Simulation summary

Crystal; Space group; System; Method; Remark; Result
triclinic YZr4O9; P1; S at the O position (site 4 of 9), x_S = 5.56%; optB86b-vdW; doubtful: the average over energy may be far from the value at the Fermi level itself, and can even change the other way; electronic density of states near the Fermi level (within about 0.4 eV) 0.238 states/eV per atom
trigonal Mg2HfPt3; P-3m1; (10-10)-oriented surface, 3.9-Å-thick slab; r²SCAN+D3(BJ)-ATM; doubtful; electronic density of states near the Fermi level (within about 0.2 eV) 0.231 states/eV per atom
orthorhombic ordered In0.5Al0.5P0.5As0.5; I212121; Ge at the Al position, sublattice concentration 1/8; DFT-HSE06; -; "calculated largest E_g near the Fermi energy 1.443 eV; calculated HOMO-LUMO gap 0.000 eV"
orthorhombic NaCdAs; Pnma; (001)-oriented surface, 12.0-Å-thick slab; DFT-HSE06; -; valence band maximum below the vacuum level 3.4 eV
trigonal Sn3Pt2S10; P-3m1; neutral Sn interstitial, supercell size: 45 atoms; r²SCAN+rVV10; -; calculated HOMO-LUMO gap 0.000 eV
rhombohedral TaCoNiSi3; R3m; In at the Si position (next to 3 Co and 1 Ni), sublattice concentration 1/12; DFT-PBEsol; -; substitution energy E_sub 2.3 eV
tetragonal RhNiCu6; P4/mmm; -; DFT-HSE06; -; electronic density of states near the Fermi level (within about 0.4 eV) 0.392 states/eV per atom
ZrRuIn; Cmcm; (110) surface, 8.1 Å film; WC; -; electron work function 3.0 eV
monoclinic LuWO4; P2/c; (010)-oriented surface, 11.0-Å-thick slab; HSE03; -; valence band maximum below the vacuum level 3.6 eV
rhombohedral Mn2Al5; R-3m; -; MGGAC; -; electronic density of states near the Fermi level (within about 0.4 eV) 0.366 states/eV per atom
trigonal InAl5As3Sb3; P3m1; neutral Al on the Sb site (site 3 of 3), 36-atom host supercell, chemical potentials taken from the elemental phases; SevenNet-l3i5 (machine-learned potential); -; defect formation energy 1.7 eV
monoclinic Y2Co2Ga; C2/m; Pb at the Ga position, sublattice concentration 1/6; DFT-PBEsol; doubtful; total spin magnetic moment of the cell 5.145 Bohr magnetons
monoclinic ordered Hf0.5Zr0.5SSe; P21/m; 2D sheet, layer count 1; rVV10; -; formation energy -1.4 eV atom⁻¹
monoclinic Ru8Si; C2/m; -; DFT-r2SCAN; -; electronic density of states near the Fermi level (within about 0.4 eV) 0.916 states/eV per atom
monoclinic ordered Hg0.2Zn0.8Se0.6S0.2Te0.2; Pm; -; DFT-HSE06; -; calculated band-gap energy 0.2 eV
LaCuZnGa2; I-4m2; neutral Cu vacancy, 25-atom cell; DFT-r2SCAN; -; electronic density of states near the Fermi level (within about 0.4 eV) 0.421 states/eV per atom